Calculated properties

Calculations on amorphous iron-tungsten-silicon-boron alloy (69 at.% Fe, 5 at.% W, 15 at.% Si and 11 at.% B) with r²SCAN (remark: a learned potential made the glass) yield a constant-volume specific heat (harmonic approximation, 100 K) of 0.215 J g⁻¹ K⁻¹, a constant-volume specific heat (harmonic approximation, 150 K) of 0.302 J g⁻¹ K⁻¹, a constant-volume specific heat (harmonic approximation, 200 K) of 0.355 J g⁻¹ K⁻¹, a constant-volume specific heat (harmonic approximation, 250 K) of 0.386 J g⁻¹ K⁻¹, a constant-volume specific heat (harmonic approximation, 300 K) of 0.407 J g⁻¹ K⁻¹ and a constant-volume specific heat (harmonic approximation, 400 K) of 0.430 J g⁻¹ K⁻¹.
Calculations on amorphous silicon-tellurium (34 at.% Si and 66 at.% Te) with r²SCAN+rVV10 (remark: a learned potential made the glass) yield a constant-volume specific heat (harmonic approximation, 500 K) of 0.258 J g⁻¹ K⁻¹ and a constant-volume specific heat (harmonic approximation, 600 K) of 0.260 J g⁻¹ K⁻¹.
With r²SCAN+rVV10, we obtain for amorphous germanium-arsenic-tellurium-sulfur (18 at.% Ge, 5 at.% As, 40 at.% Te and 37 at.% S) (remark: a learned potential made the glass; the alloy has partly unmixed) a constant-volume specific heat (harmonic approximation, 100 K) of 0.203 J g⁻¹ K⁻¹, a constant-volume specific heat (harmonic approximation, 150 K) of 0.244 J g⁻¹ K⁻¹, a constant-volume specific heat (harmonic approximation, 200 K) of 0.268 J g⁻¹ K⁻¹, a constant-volume specific heat (harmonic approximation, 250 K) of 0.281 J g⁻¹ K⁻¹, a constant-volume specific heat (harmonic approximation, 300 K) of 0.290 J g⁻¹ K⁻¹ and a constant-volume specific heat (harmonic approximation, 400 K) of 0.299 J g⁻¹ K⁻¹.
Calculations on a-Ga30.3Si8.1O61.6 with r²SCAN+rVV10 (remark: a learned potential made the glass) yield a constant-volume specific heat (harmonic approximation, 500 K) of 0.643 J g⁻¹ K⁻¹ and a constant-volume specific heat (harmonic approximation, 600 K) of 0.671 J g⁻¹ K⁻¹.
Calculations on amorphous iron-scandium-boron alloy (73 at.% Fe, 13 at.% Sc and 14 at.% B) with r²SCAN (remark: a learned potential made the glass) yield a constant-volume specific heat (harmonic approximation, 500 K) of 0.492 J g⁻¹ K⁻¹ and a constant-volume specific heat (harmonic approximation, 600 K) of 0.499 J g⁻¹ K⁻¹.
Calculations on amorphous Ti62Nb23La10Zr5 oxide with r²SCAN+rVV10 (remark: a learned potential made the glass) yield a constant-volume specific heat (harmonic approximation, 500 K) of 0.656 J g⁻¹ K⁻¹ and a constant-volume specific heat (harmonic approximation, 600 K) of 0.680 J g⁻¹ K⁻¹.
Calculations on amorphous Al55La23Mg22 oxynitride with 7% N with r²SCAN+rVV10 (remark: a learned potential made the glass) yield a constant-volume specific heat (harmonic approximation, 100 K) of 0.206 J g⁻¹ K⁻¹, a constant-volume specific heat (harmonic approximation, 150 K) of 0.327 J g⁻¹ K⁻¹, a constant-volume specific heat (harmonic approximation, 200 K) of 0.426 J g⁻¹ K⁻¹, a constant-volume specific heat (harmonic approximation, 250 K) of 0.504 J g⁻¹ K⁻¹, a constant-volume specific heat (harmonic approximation, 300 K) of 0.563 J g⁻¹ K⁻¹ and a constant-volume specific heat (harmonic approximation, 400 K) of 0.642 J g⁻¹ K⁻¹.
With r²SCAN, we obtain for amorphous W67B33 (remark: a learned potential made the glass) a constant-volume specific heat (harmonic approximation, 100 K) of 0.0966 J g⁻¹ K⁻¹, a constant-volume specific heat (harmonic approximation, 150 K) of 0.123 J g⁻¹ K⁻¹, a constant-volume specific heat (harmonic approximation, 200 K) of 0.141 J g⁻¹ K⁻¹, a constant-volume specific heat (harmonic approximation, 250 K) of 0.154 J g⁻¹ K⁻¹, a constant-volume specific heat (harmonic approximation, 300 K) of 0.164 J g⁻¹ K⁻¹ and a constant-volume specific heat (harmonic approximation, 400 K) of 0.175 J g⁻¹ K⁻¹.
With r²SCAN, we obtain for amorphous Co74Zr19Mo7 (remark: a learned potential made the glass) a constant-volume specific heat (harmonic approximation, 500 K) of 0.360 J g⁻¹ K⁻¹ and a constant-volume specific heat (harmonic approximation, 600 K) of 0.362 J g⁻¹ K⁻¹.
Calculations on amorphous iron-boron-phosphorus alloy (70 at.% Fe, 24 at.% B and 6 at.% P) with r²SCAN (remark: a learned potential made the glass) yield a constant-volume specific heat (harmonic approximation, 500 K) of 0.534 J g⁻¹ K⁻¹ and a constant-volume specific heat (harmonic approximation, 600 K) of 0.545 J g⁻¹ K⁻¹.
With r²SCAN, we obtain for amorphous Co44Fe43B13 (remark: a learned potential made the glass) a constant-volume specific heat (harmonic approximation, 100 K) of 0.236 J g⁻¹ K⁻¹, a constant-volume specific heat (harmonic approximation, 150 K) of 0.327 J g⁻¹ K⁻¹, a constant-volume specific heat (harmonic approximation, 200 K) of 0.379 J g⁻¹ K⁻¹, a constant-volume specific heat (harmonic approximation, 250 K) of 0.410 J g⁻¹ K⁻¹, a constant-volume specific heat (harmonic approximation, 300 K) of 0.430 J g⁻¹ K⁻¹ and a constant-volume specific heat (harmonic approximation, 400 K) of 0.452 J g⁻¹ K⁻¹.
Calculations on amorphous Co55B30W15 with r²SCAN (remark: a learned potential made the glass) yield a constant-volume specific heat (harmonic approximation, 500 K) of 0.366 J g⁻¹ K⁻¹ and a constant-volume specific heat (harmonic approximation, 600 K) of 0.374 J g⁻¹ K⁻¹.
With r²SCAN+rVV10, we obtain for amorphous silicon (2.378 g/cm3) (remark: a learned potential made the glass) a constant-volume specific heat (harmonic approximation, 500 K) of 0.817 J g⁻¹ K⁻¹ and a constant-volume specific heat (harmonic approximation, 600 K) of 0.838 J g⁻¹ K⁻¹.
Calculations on amorphous nickel-molybdenum-boron alloy (56 at.% Ni, 21 at.% Mo and 23 at.% B) with r²SCAN (remark: a learned potential made the glass) yield a constant-volume specific heat (harmonic approximation, 500 K) of 0.422 J g⁻¹ K⁻¹ and a constant-volume specific heat (harmonic approximation, 600 K) of 0.430 J g⁻¹ K⁻¹.
With r²SCAN+rVV10, we obtain for amorphous Si35Ti7Te58 oxide (remark: a learned potential made the glass) a constant-volume specific heat (harmonic approximation, 100 K) of 0.199 J g⁻¹ K⁻¹, a constant-volume specific heat (harmonic approximation, 150 K) of 0.286 J g⁻¹ K⁻¹, a constant-volume specific heat (harmonic approximation, 200 K) of 0.353 J g⁻¹ K⁻¹, a constant-volume specific heat (harmonic approximation, 250 K) of 0.405 J g⁻¹ K⁻¹, a constant-volume specific heat (harmonic approximation, 300 K) of 0.446 J g⁻¹ K⁻¹ and a constant-volume specific heat (harmonic approximation, 400 K) of 0.504 J g⁻¹ K⁻¹.
Calculations on amorphous Sn57In20Ga14Zn9 oxide with r²SCAN+rVV10 (remark: a learned potential made the glass) yield a constant-volume specific heat (harmonic approximation, 500 K) of 0.456 J g⁻¹ K⁻¹ and a constant-volume specific heat (harmonic approximation, 600 K) of 0.471 J g⁻¹ K⁻¹.
With r²SCAN+rVV10, we obtain for a-Si19.3B13.3Sr4.4O63 (remark: a learned potential made the glass) a constant-volume specific heat (harmonic approximation, 500 K) of 0.921 J g⁻¹ K⁻¹ and a constant-volume specific heat (harmonic approximation, 600 K) of 0.986 J g⁻¹ K⁻¹.
Calculations on amorphous Si51B49 oxynitride with 26% N with r²SCAN+rVV10 (remark: a learned potential made the glass) yield a constant-volume specific heat (harmonic approximation, 100 K) of 0.266 J g⁻¹ K⁻¹, a constant-volume specific heat (harmonic approximation, 150 K) of 0.420 J g⁻¹ K⁻¹, a constant-volume specific heat (harmonic approximation, 200 K) of 0.558 J g⁻¹ K⁻¹, a constant-volume specific heat (harmonic approximation, 250 K) of 0.680 J g⁻¹ K⁻¹, a constant-volume specific heat (harmonic approximation, 300 K) of 0.785 J g⁻¹ K⁻¹ and a constant-volume specific heat (harmonic approximation, 400 K) of 0.954 J g⁻¹ K⁻¹.
Calculations on a-Zn28.3Al17.4O54.3 with r²SCAN+rVV10 (remark: a learned potential made the glass) yield a constant-volume specific heat (harmonic approximation, 500 K) of 0.688 J g⁻¹ K⁻¹ and a constant-volume specific heat (harmonic approximation, 600 K) of 0.713 J g⁻¹ K⁻¹.
With r²SCAN, we obtain for amorphous tungsten-molybdenum-boron alloy (59 at.% W, 31 at.% Mo and 10 at.% B) (remark: a learned potential made the glass; some cells are partly ordered) a constant-volume specific heat (harmonic approximation, 500 K) of 0.173 J g⁻¹ K⁻¹ and a constant-volume specific heat (harmonic approximation, 600 K) of 0.175 J g⁻¹ K⁻¹.
With r²SCAN+rVV10, we obtain for a-Hf24.3Si11.4O50.2N14.1 (remark: a learned potential made the glass) a constant-volume specific heat (harmonic approximation, 100 K) of 0.126 J g⁻¹ K⁻¹, a constant-volume specific heat (harmonic approximation, 150 K) of 0.187 J g⁻¹ K⁻¹, a constant-volume specific heat (harmonic approximation, 200 K) of 0.237 J g⁻¹ K⁻¹, a constant-volume specific heat (harmonic approximation, 250 K) of 0.277 J g⁻¹ K⁻¹, a constant-volume specific heat (harmonic approximation, 300 K) of 0.308 J g⁻¹ K⁻¹ and a constant-volume specific heat (harmonic approximation, 400 K) of 0.351 J g⁻¹ K⁻¹.
Calculations on amorphous boron-carbon (34 at.% B and 66 at.% C, 2.006 g/cm3) with r²SCAN+rVV10 (remark: a learned potential made the glass) yield a constant-volume specific heat (harmonic approximation, 100 K) of 0.176 J g⁻¹ K⁻¹, a constant-volume specific heat (harmonic approximation, 150 K) of 0.360 J g⁻¹ K⁻¹, a constant-volume specific heat (harmonic approximation, 200 K) of 0.558 J g⁻¹ K⁻¹, a constant-volume specific heat (harmonic approximation, 250 K) of 0.751 J g⁻¹ K⁻¹, a constant-volume specific heat (harmonic approximation, 300 K) of 0.929 J g⁻¹ K⁻¹ and a constant-volume specific heat (harmonic approximation, 400 K) of 1.23 J g⁻¹ K⁻¹.
With r²SCAN+rVV10, we obtain for a-Si33.9Mg1.8O54.1N10.3 (remark: a learned potential made the glass; the cells have voids) a constant-volume specific heat (harmonic approximation, 100 K) of 0.240 J g⁻¹ K⁻¹, a constant-volume specific heat (harmonic approximation, 150 K) of 0.393 J g⁻¹ K⁻¹, a constant-volume specific heat (harmonic approximation, 200 K) of 0.524 J g⁻¹ K⁻¹, a constant-volume specific heat (harmonic approximation, 250 K) of 0.635 J g⁻¹ K⁻¹, a constant-volume specific heat (harmonic approximation, 300 K) of 0.730 J g⁻¹ K⁻¹ and a constant-volume specific heat (harmonic approximation, 400 K) of 0.874 J g⁻¹ K⁻¹.
With r²SCAN+rVV10, we obtain for a-Al2O3 (remark: a learned potential made the glass) a constant-volume specific heat (harmonic approximation, 500 K) of 1.01 J g⁻¹ K⁻¹ and a constant-volume specific heat (harmonic approximation, 600 K) of 1.07 J g⁻¹ K⁻¹.
Calculations on amorphous cobalt-iron-aluminum-boron alloy (45 at.% Co, 35 at.% Fe, 10 at.% Al and 10 at.% B) with r²SCAN (remark: a learned potential made the glass) yield a constant-volume specific heat (harmonic approximation, 100 K) of 0.237 J g⁻¹ K⁻¹, a constant-volume specific heat (harmonic approximation, 150 K) of 0.335 J g⁻¹ K⁻¹, a constant-volume specific heat (harmonic approximation, 200 K) of 0.390 J g⁻¹ K⁻¹, a constant-volume specific heat (harmonic approximation, 250 K) of 0.423 J g⁻¹ K⁻¹, a constant-volume specific heat (harmonic approximation, 300 K) of 0.444 J g⁻¹ K⁻¹ and a constant-volume specific heat (harmonic approximation, 400 K) of 0.467 J g⁻¹ K⁻¹.
Calculations on a-Al20Y11Si5.9B5.5O39.1N18.4 with r²SCAN+rVV10 (remark: a learned potential made the glass) yield a constant-volume specific heat (harmonic approximation, 500 K) of 0.782 J g⁻¹ K⁻¹ and a constant-volume specific heat (harmonic approximation, 600 K) of 0.824 J g⁻¹ K⁻¹.
With r²SCAN+rVV10, we obtain for amorphous tin-tellurium-sulfur (8 at.% Sn, 85 at.% Te and 7 at.% S) (remark: a learned potential made the glass) a constant-volume specific heat (harmonic approximation, 500 K) of 0.206 J g⁻¹ K⁻¹ and a constant-volume specific heat (harmonic approximation, 600 K) of 0.206 J g⁻¹ K⁻¹.
With r²SCAN+rVV10, we obtain for amorphous Al oxynitride with 50% N (remark: a learned potential made the glass) a constant-volume specific heat (harmonic approximation, 100 K) of 0.195 J g⁻¹ K⁻¹, a constant-volume specific heat (harmonic approximation, 150 K) of 0.368 J g⁻¹ K⁻¹, a constant-volume specific heat (harmonic approximation, 200 K) of 0.527 J g⁻¹ K⁻¹, a constant-volume specific heat (harmonic approximation, 250 K) of 0.661 J g⁻¹ K⁻¹, a constant-volume specific heat (harmonic approximation, 300 K) of 0.768 J g⁻¹ K⁻¹ and a constant-volume specific heat (harmonic approximation, 400 K) of 0.917 J g⁻¹ K⁻¹.
Calculations on a-Si19.1Sr10.3Al8.8O61.8 with r²SCAN+rVV10 (remark: a learned potential made the glass) yield a constant-volume specific heat (harmonic approximation, 500 K) of 0.769 J g⁻¹ K⁻¹ and a constant-volume specific heat (harmonic approximation, 600 K) of 0.810 J g⁻¹ K⁻¹.
Calculations on amorphous germanium-tellurium-selenium (23 at.% Ge, 48 at.% Te and 29 at.% Se) with r²SCAN+rVV10 (remark: a learned potential made the glass) yield a constant-volume specific heat (harmonic approximation, 100 K) of 0.186 J g⁻¹ K⁻¹, a constant-volume specific heat (harmonic approximation, 150 K) of 0.214 J g⁻¹ K⁻¹, a constant-volume specific heat (harmonic approximation, 200 K) of 0.227 J g⁻¹ K⁻¹, a constant-volume specific heat (harmonic approximation, 250 K) of 0.234 J g⁻¹ K⁻¹, a constant-volume specific heat (harmonic approximation, 300 K) of 0.238 J g⁻¹ K⁻¹ and a constant-volume specific heat (harmonic approximation, 400 K) of 0.242 J g⁻¹ K⁻¹.
With r²SCAN+rVV10, we obtain for a-SiN:H (43.4 at.% Si, 51.9 at.% N and 4.7 at.% H, 2.8 g/cm3) (remark: a learned potential made the glass) a constant-volume specific heat (harmonic approximation, 100 K) of 0.165 J g⁻¹ K⁻¹, a constant-volume specific heat (harmonic approximation, 150 K) of 0.324 J g⁻¹ K⁻¹, a constant-volume specific heat (harmonic approximation, 200 K) of 0.474 J g⁻¹ K⁻¹, a constant-volume specific heat (harmonic approximation, 250 K) of 0.606 J g⁻¹ K⁻¹, a constant-volume specific heat (harmonic approximation, 300 K) of 0.716 J g⁻¹ K⁻¹ and a constant-volume specific heat (harmonic approximation, 400 K) of 0.880 J g⁻¹ K⁻¹.
Calculations on amorphous Si63Y37 oxide with r²SCAN+rVV10 (remark: a learned potential made the glass) yield a constant-volume specific heat (harmonic approximation, 500 K) of 0.727 J g⁻¹ K⁻¹ and a constant-volume specific heat (harmonic approximation, 600 K) of 0.765 J g⁻¹ K⁻¹.